Sc3MnC4 (Immm) by r2SCAN -> volume 11.4 Å³/atom
MgAl2Te4 (P-42m), wavelength: 430, thickness: 400, diameter: 20, bias: 0.8, gap: HSE06, bands: semilocal by AMSET (on r2SCAN's bands) -> mobility of electrons in the photodiode 120.0 cm²/(V s), mobility of holes in the photodiode 26.8 cm²/(V s)
TiCuAu<sub>3</sub> (Cm, No. 8) by r2SCAN -> computed band gap 0.00 eV
CuTiO3 (P-1) by r2SCAN+U -> formation energy -2.27 eV/atom
Bi<sub>3</sub>ScS<sub>6</sub> (R-3, No. 148) by perturbation theory (r2SCAN) -> electronic permittivity, as AMSET was given it 9.5
BaAuO2 (P4/mmm) by r2SCAN -> contrast of the reflectance between polarisations at 633 nm 52 points, redness a* less yellowness b* 45
ZrNiAl-type HfRuP by a calculation of the electrons' pair interaction (RPA screening on LDA's bands, with Morel-Anderson retardation) -> Coulomb repulsion μ* for phonons of 25 meV 0.15
hafnium pentatelluride (HfTe<sub>5</sub>) (Pmmn, No. 59) by vdW-DF3-opt2 -> formation energy -0.40 eV/atom
SrIr<sub>2</sub>Sb<sub>2</sub>(101) (P4/nmm, No. 129) by r2SCAN -> surface energy 0.79 J/m2
Re<sub>3</sub>H (Immm, No. 71) by rev-vdW-DF2 -> density 20.08 g/cm³, energy above competing phases 167 meV/atom, states at Fermi level 0.82 per eV per atom
Li<sub>5</sub>BaYHgSb<sub>4</sub> (P3m1, No. 156) by r2SCANh -> computed band gap 0.46 eV
rhombohedral LaAlO3 (R-3c), temperature: 300, grain: 20 by Boltzmann equation in PET-MAD, on a structure that the potential relaxed and DFT didn't -> mean lattice thermal conductivity in grains of 20 nm at 300 K by the Boltzmann equation in a learned potential 7.54 W/(m K)